* Al$_6$Cu$_2$AgNi (P3m1), Au incorporated on the Ni sublattice, substitution level 1/4: GGA-PBEsol substitution energy 1.0 eV
* monoclinic Cu$_2$SiS$_3$, Fe incorporated on the Si sublattice, substitution level 1/6: HSE06 (remark: doubtful: it includes the strain energy of another functional's geometry) substitution energy 1.0 eV
* ordered Sn$_{0.5}$Ge$_{0.5}$ (P$\bar{4}$m2), Sb incorporated on the Sn sublattice (site 1 of 2), substitution level 1/16: HSE06 (remark: doubtful) substitution energy 0.3 eV
* Al$_3$In$_4$As$_6$Sb (Cm), Sn incorporated on the In sublattice (site 1 of 4), substitution level 1/12: GGA-PBEsol (remark: doubtful) substitution energy 0.9 eV
* A15 Nb$_3$Ge, Na incorporated on the Nb sublattice, substitution level 1/24: GGA-PBEsol substitution energy 2.3 eV
* Mn5Si3-type Y$_5$Si$_3$, Cr incorporated on the Y sublattice (15-fold site), substitution level 1/20: r²SCAN (remark: doubtful: it includes the strain energy of another functional's geometry) substitution energy 2.0 eV
* Y$_5$Ge$_3$ (P6$_3$/mcm), La incorporated on the Y sublattice (8-fold site), substitution level 1/20: HSE06 substitution energy 0.4 eV
* Co$_4$FeHf (F$\bar{4}$3m), Au incorporated on the Co sublattice, substitution level 1/16: LDA (remark: doubtful: it includes the strain energy of another functional's geometry) substitution energy 0.9 eV
* RuYSi (P4/nmm), Ti incorporated on the Ru sublattice, substitution level 1/8: LDA (remark: doubtful: it includes the strain energy of another functional's geometry) substitution energy 1.0 eV
* wollastonite-type CaGeO$_3$, Se incorporated on the O sublattice (site 8 of 9), substitution level 1/18: GGA-PBEsol substitution energy 3.7 eV
* M'-TaYO$_4$, Sc incorporated on the Y sublattice, substitution level 1/4: SevenNet-0 (machine-learned potential) substitution energy 0.6 eV
* ordered LaAs$_{0.8}$Sb$_{0.2}$ (Immm), Te incorporated on the As sublattice (site 1 of 2), substitution level 1/12: HSE06 (remark: doubtful: it includes the strain energy of another functional's geometry) substitution energy -0.7 eV
* 2Ha-TaSe$_2$, Hf incorporated on the Ta sublattice, substitution level 1/8: r2SCAN+D3(BJ) substitution energy -1.0 eV
* ZrYGe (I4/mmm), Al incorporated on the Ge sublattice, substitution level 1/10: r²SCAN substitution energy 1.5 eV
* U$_2$N$_2$Te (I4/mmm), O incorporated on the N sublattice, substitution level 1/10: GGA-PBEsol substitution energy -2.2 eV
* Ba2P7Br (P21/m), As substituting for P (site 5 of 5), 1 in 28: BLYP+D3 (remark: doubtful: it includes the strain energy of another functional's geometry) substitution energy 0.3 eV
* RhCo5Al6 (P4/mmm), Sn substituting for Al (site 1 of 3), 1 in 24: GGA-PBEsol substitution energy 1.7 eV
* InSc$_2$N$_3$ (P2/m), Ga incorporated on the In sublattice, substitution level 1/4: PET-OMat-S+D3(BJ) (machine-learned potential) substitution energy -0.5 eV
* orthorhombic In$_2$Ba$_2$O$_5$, Ge incorporated on the In sublattice (6-fold site), substitution level 1/8: PET-MAD-S 1.6 (machine-learned potential) substitution energy 0.6 eV
* Ag4HgGe2S7 (Cc), Cu substituting for Ag (site 2 of 4), 1 in 8: PET-OMat-S (machine-learned potential) substitution energy -0.2 eV
* RuB2 (Pmmn), Sb substituting for Ru, 1 in 8: AM05 (remark: doubtful: it includes the strain energy of another functional's geometry) substitution energy 6.6 eV
* Hf$_3$Si$_2$ (P4/mbm), Y incorporated on the Hf sublattice (6-fold site), substitution level 1/18: LAK (remark: doubtful: it includes the strain energy of another functional's geometry) substitution energy 0.7 eV
* Nb5Si3 (Fmmm), Li substituting for Si (site 2 of 3), 1 in 12: MACE-MPA-0 (machine-learned potential) substitution energy 2.5 eV
* Ir2Rh7 (P-31m), Ni substituting for Ir, 1 in 6: r²SCAN substitution energy 0.4 eV